[HSE] Tl2HfO2F2 (Cmmm, no. 65): E_f = -2.51 eV per atom
[HSE] ordered Na0.5Li1.5SO4 (P1, no. 1): E_f = -1.92 eV per atom
[r²SCAN] LiCuIn2Se4 (I-4, no. 82): E_f = -0.80 eV per atom
[HSE] Cu3BS3 (C2221): E_f = -0.28 eV per atom
[r²SCAN] KMoReO6 (P4/nmm, no. 129), NM calculation: E_f = -2.02 eV per atom
[r²SCAN] Nb (Im-3m, no. 229): E_f = 0.00 eV per atom
[r²SCAN] MnNi (Pnma, no. 62): E_f = -0.20 eV per atom
[r²SCAN] Tl6UO12 (R-3, no. 148): E_f = -1.29 eV per atom
[r²SCAN+rVV10] sulvanite Cu3NbTe4: E_f = -0.33 eV per atom
[r²SCAN] Li3Sn (R-3m, no. 166): E_f = -0.43 eV per atom
[r²SCAN] Rb4CuO4 (C2/m, no. 12): E_f = -1.11 eV per atom
[PBE+D3] CCl4 (I-42m, no. 121): E_f = -0.27 eV per atom
[optB86b-vdW] BaPb2Sb2 (P-3m1, no. 164): E_f = -0.45 eV per atom
[r²SCAN] ordered Na0.5Li0.5ScO2 (Imma, no. 74): E_f = -3.14 eV per atom
[r²SCAN+D4] Sb2TeSe2 (R-3m, no. 166): E_f = -0.22 eV per atom
[GGA-PBE] Tl5Ag9Se6 (P312, no. 149): E_f = -0.13 eV per atom
[HSE] BaMgN2H2 (I4/mcm, no. 140): E_f = -0.58 eV per atom
[LDA] Ti4C3N (Pm-3m, no. 221): E_f = -1.27 eV per atom
[r²SCAN] Cs2PbHgF6 (Fm-3m, no. 225): E_f = -2.45 eV per atom
[HSEsol] K3W2Cl9 (P6_3/m, no. 176): E_f = -1.44 eV per atom; vs lab value: formation enthalpy -2355 kJ/mol, or -1.743 eV/atom (298 K, combustion and solution calorimetry)
[r²SCAN+rVV10] BaLaCuTe3 (Cmcm): E_f = -1.53 eV per atom
[r²SCAN+rVV10] KMgP (P4/nmm, no. 129): E_f = -0.82 eV per atom
[GGA-PBE] W2MnB6 (Cmcm): E_f = -0.30 eV per atom
[r²SCAN+rVV10] TlBO2 (P2_1, no. 4): E_f = -1.93 eV per atom